Simulation summary

formula; system; theory; result
[Co(H3SiO4)2(H2O)4] dissolved in water; "octahedral, quartet, ligand bound by 2 O, protonated at O ×6; ligand, in any protonation state: silicate"; B3LYP-D4/C-PCM with 12 explicit outer waters; "mean length of the bonds between Co and ligand O 2.081 Å; average Co–O distance to the coordinated water molecules 2.187 Å; number of hydrogen bonds accepted from the solute by outer-shell water molecules 10; number of H-bonds accepted by the solute from the outer waters 7"
aqueous [Co(H3SiO4)(OH)(H2O)4]; "octahedral, quartet, ligand bound by 1 O, protonated at O ×3; ligand, in any protonation state: silicate"; B3LYP-D4/C-PCM with 12 explicit outer waters; "mean length of the bonds between Co and ligand O 2.110 Å; mean cobalt–oxygen distance for coordinated OH⁻ 2.055 Å; average Co–O distance to the coordinated water molecules 2.200 Å; number of hydrogen bonds accepted from the solute by outer-shell water molecules 8; number of H-bonds accepted by the solute from the outer waters 9"